Simulation summary

Intact adsorbed EtOH on dried a-SiO2 with strained, exposed Si atoms and 1.4 free OH groups per nm² (surface concentration Γ = 0.69 nm⁻²) was studied in r2SCAN on r2SCAN+rVV10 geometries (remark: one small patch, and a learned potential made the glass; the surface is metastable, as it has a lower form), where its change in vacuum level on adsorption (after minus before) equals -0.92 eV.